Within DFT (PBEsol), an isolated sheet of platinum diselenide (PtSe2) is found to have an electron affinity of 4.37 eV. Within DFT (PBE), BaFeCoAs2 (space group I-4m2, #119) is found to have a lattice constant a of 3.921 Å, a lattice constant c of 12.91 Å, a density of 6.726 g/cm³, a mean distance to the nearest neighbour of 2.541 Å, a shortest distance from Fe to its first shell of neighbours of 2.325 Å and a longest distance from Fe to its first shell of neighbours of 2.325 Å. Within MACE-MPA-0 (machine-learned potential), H2Cd2SiO5 (space group Imm2, #44) (remark: without LO-TO splitting) is found to have a highest zone-center phonon of 3633 cm-1. BeCu4O6 (space group R-3m, #166) was studied in optB88-vdW (remark: doubtful), where its formation energy equals -0.95 eV/atom. Li2TaNbO6 (space group R-3, #148) (-0.5% uniaxial strain along [11-20]) was studied in HSE06@PBE, where its calculated smallest direct gap equals 4.938 eV. Within DFT (PBE), CdZnSeTe (space group R3m, #160) is found to have a lattice constant a of 4.369 Å, a lattice constant c of 21.36 Å, a density of 5.425 g/cm³ and a mean distance to the nearest neighbour of 2.578 Å. Within MACE-MPA-0 (machine-learned potential), rhombohedral germanium monotelluride is found to have a lowest optical phonon at the zone centre (negative if imaginary) of 109.6 cm⁻¹. InGaAlSb3 (space group P3m1, #156) was studied in PET-MAD-S 1.6 (machine-learned potential) (remark: without LO-TO splitting), where its highest zone-center phonon equals 320 cm-1. InGaO3 (space group R-3, #148) (+1.6% biaxial strain in the (0001) plane) was studied in DFT (PBEsol), where its energy relative to the unstrained cell equals 6.268 meV/atom and its mean in-plane stress, positive in tension equals 5.766 GPa. PbSiCSn (space group P3m1, #156) was studied in rev-vdW-DF2, where its lattice constant a equals 3.280 Å, its lattice constant c equals 26.02 Å, its density equals 7.521 g/cm³ and its mean distance to the nearest neighbour equals 2.450 Å. ordered NbAs0.375P0.625 (space group Cm, #8) (+3% biaxial strain in the (001) plane) was studied in DFT (r2SCAN), where its lattice constant a equals 12.42 Å, its lattice constant b equals 3.477 Å, its lattice constant c equals 13.29 Å, its density equals 6.787 g/cm³, its mean distance to the nearest neighbour equals 2.578 Å and its shortest distance from Nb to its first shell of neighbours equals 2.546 Å. Within DFT-LDA, niobium monohydride (NbH) (space group I4/mmm, #139) (-1.5% biaxial strain in the (001) plane) is found to have a density of states within about 0.2 eV of the Fermi level of 0.562 states/eV per atom and a mean Fermi velocity of 4.639 10⁵ m/s.